Simulation summary

crystal & space group & method & theoretical largest eigenvalue gap in the neighborhood of the Fermi level [eV] & theoretical energy separation between the highest filled and lowest empty states [eV] \\
\hline
sodium calcium tantalum oxide (Na₃Ca₂TaO₆) & Fddd & B3LYP & 6.272 & 6.272 \\